| formula | system | functional | remark | ¹⁷O C_Q [MHz] |
|---|---|---|---|---|
| amorphous InGaZnO4 | O atom (bonded to 1 In, 1 Ga and 2 Zn at 1.87 to 2.18 Å), defect-free, melt-quenched sample 5 | HSE06 on r2SCAN geometries | such values missed their lab check; a learned potential made the glass | -1.82 |